orthorhombic CaIn4Ni (Cmcm, No. 63), r2SCAN structure, axes a < c < b
functional: r²SCAN + Boltzmann transport with a constant mean free path
remark: not checked against measurements
three-axis average of the transverse orbital MR at a field-mean free path product of 100 T nm: 3.1 %
three-axis average of the transverse orbital MR at a field-mean free path product of 1000 T nm: 65 %
longitudinal orbital MR ratio [ρ(B) − ρ(0)]/ρ(0) at Bℓ = 100 T nm, three-axis mean: 1.2 %
longitudinal orbital MR ratio [ρ(B) − ρ(0)]/ρ(0) at Bℓ = 1000 T nm, three-axis mean: 17 %

cubic Mo (Im-3m, No. 229), substitutional Mn on the Mo site at the 1/2⟨111⟩ screw dislocation, Burgers vector 1/2⟨111⟩, line along ⟨111⟩, one defect per 8.1 Å of line
functional: RPBE on PBEsol geometries
remark: the same calculation in r2SCAN missed its lab check in other metals
defect–dislocation binding energy, positive for attraction: 0.37 eV

cubic Cu (Fm-3m, No. 225), (111) cleavage through a layer of substitutional In on Cu sites, 4.52 In per nm² or 1 per 4 primitive cells of the plane, neutral cell, cut between atomic planes 2.06 Å apart, with In on the relaxed surface after cleaving
functional: r2SCAN
workfunction (of the face with In): 4.4 eV

gaseous Hf(NEtMe)3, name: tris(ethylmethylamido)hafnium
functional: binary-encounter-Bethe (BEB) theory on Hartree-Fock orbitals with an ωB97M-V threshold
remark: not checked against measurements; Hartree-Fock's electronic state may differ from DFT's
maximum total ionisation cross section by electron impact: 35.7 Å²
electron energy E_max at peak ionization cross section: 74 eV